strontium manganese oxide Sr2Mn2O5 (space group No. 55), (010) surface, top layer a half layer of O, then O and Mn, from the bulk band edges | r2SCAN+U | conduction band minimum below the vacuum level: 3.72 eV
yttrium copper hafnium sulfide YCuHfS4 (space group No. 74), (011) surface, top layer a half layer of Y, then Cu, from the bulk band edges | r2SCAN | conduction band minimum below the vacuum level: 3.34 eV